DFT results

1. amorphous SiO₂ with 4.1 OH per 100 Å² of surface, reaction O-H* + HfCp2Cl2 → O-Hf(C5H5)2Cl* + HCl (HfCp2Cl2 = dichlorobis(cyclopentadienyl)hafnium) at a full inhibitor layer of (dimethylamino)trimethylsilane (bound by SiMe3(NMe2) + H* → SiC3H9* + C2H7N; 2.8 per nm²), less one molecule per cell,, surface cell area 1.45 nm², p = 10 Pa: transition-state theory on r2SCAN+rVV10 (remark: not checked against measurements; one patch of a glass that a learned potential made; the slab has a lower form; with estimated vibrations) base-10 logarithm of the product desorption rate constant in s⁻¹ at 250 °C 12.5, log10 of the reaction probability at 250 °C -12.6